Q: What does transition-state theory on optB88-vdW//r²SCAN+rVV10 (no better than guessing on published processes) give for the initial uptake of dicarbonyl(cyclopentadienyl)(ethyl)ruthenium with no inhibitor on clean Ru(0001) compared with amorphous Al2O3 with an OH density of 7.2 nm⁻² (precursor gas at 10 Pa) (remark: r2SCAN+rVV10 missed its lab check on sticking probabilities; first steps on ideal surfaces, not a film's selectivity; one patch of a glass that a learned potential made; the slab has a lower form; this approach missed its lab check on selectivity; uptake on Al2O3 may be too high; uptake on Ru(0001) may be too high)?
A: The log10[uptake rate on Ru(0001) / uptake rate on Al2O3] at 150 °C is 6.9, the log10[uptake rate on Ru(0001) / uptake rate on Al2O3] at 250 °C is 6.7 and the log10[uptake rate on Ru(0001) / uptake rate on Al2O3] at 350 °C is 6.5.